r²SCAN predicts that oxygen-site nitrogen (3-fold site) in manganite (HMnO<sub>2</sub>) (sublattice concentration 1/16) has a substitution energy E<sub>sub</sub> of 3.25 eV. PBEsol predicts that a neutral aluminum-on-magnesium antisite (next to 4 Al, 2 In and 6 Mg) in Mg<sub>2</sub>AlIn in P2/m, no. 10 (32-atom host supercell) has a mean outward relaxation of the nearest neighbours around the defect of -0.039 Å and a maximum host-atom displacement of 0.079 Å. r²SCAN predicts that a neutral In-on-Al antisite in InGa2AlP4 in Amm2 (32-atom cell, from the pure elements) has an E<sub>form</sub> of 0.77 eV. r²SCAN predicts that Ta<sub>3</sub>Nb<sub>3</sub>Fe<sub>7</sub> in R3m, no. 160 (remark: doubtful) has a ΔH<sub>f</sub> of -0.05 eV atom⁻¹. AM05 gives Cu substituting for Zn in a sheet of MgZnCl4 (25% Cu) a total spin moment m<sub>s</sub> of the cell of 1 μ_B and a maximum local spin moment of 0.462 μ_B. PBEsol gives aluminum-site cadmium in Ga<sub>3</sub>AlAs<sub>3</sub>Sb in Amm2, no. 38 (sublattice concentration 1/4) a substitution energy E<sub>sub</sub> of 0.86 eV. PBE gives Al<sub>3</sub>GaO<sub>6</sub> in R3, no. 146 a lattice parameter a of 4.872 Å and a cell length c of 13.24 Å. LDA predicts that ScInN<sub>2</sub> in Pmmn, no. 59 has a ΔH<sub>f</sub> of -1.15 eV atom⁻¹. PBEsol predicts that PtPdGeSi in P2<sub>1</sub>/m, no. 11 has an atomic volume of 15.4 A^3/atom. MACE-MPA-0 (machine-learned potential) predicts that a neutral silicon-site vacancy in MoSiC<sub>2</sub> in P6<sub>3</sub>mc, no. 186 (relative to the pure elements, supercell of 32 atoms) has an E<sub>form</sub> of 4.67 eV. PBE predicts that a neutral silicon-site vacancy in Sn<sub>3</sub>SiC<sub>4</sub> in P-43m, no. 215 (32-atom host supercell) (remark: doubtful: the moment doesn't fit the electron count, so bands are partly filled on this k-mesh) has a calculated largest E<sub>g</sub> near the Fermi energy of 0.639 eV and a calculated ε(lowest unoccupied) − ε(highest occupied) of 0.000 eV. r2SCAN+rVV10 predicts that a freestanding sheet of CdI2-type MgCl<sub>2</sub> (1 ML) (remark: doubtful: it includes the strain energy of another functional's geometry) has a ΔH<sub>f</sub> of -2.17 eV atom⁻¹. SevenNet-0 (machine-learned potential) gives WMoGeSi<sub>3</sub> in Cm, no. 8 an isotropic shear modulus μ (Hill approximation) of 57.16 GPa, a VRH-averaged elastic modulus E of 156.6 GPa and a ν (Hill average) of 0.369. SevenNet-l3i5 (machine-learned potential) predicts that the (010) surface of PtNiSi2 in Pmc21 (11.7 Å film) has a surface energy γ of 1.82 J m⁻². PBEsol predicts that the (100) surface of In4GaSb5 in Imm2 (9.1 Å film) has an EA of 3.90 eV. PBE+D3(BJ) gives SbVC2 in R3m (remark: doubtful: the cell is unstable against strain in DFT) a c<sub>11</sub> of 224.4 GPa, a c<sub>12</sub> of 93.41 GPa, a c<sub>13</sub> of 9.66 GPa, a c<sub>33</sub> of 46.83 GPa and a c<sub>44</sub> of -16.31 GPa.